Computed values

Calculations on Pt$_{12}$Zn$_3$Ga [P4/mmm] with r2SCAN yield a real part ε$_1$ of the complex permittivity for 633 nm light of 2.0 and an Im(ε) at 633 nm of 30.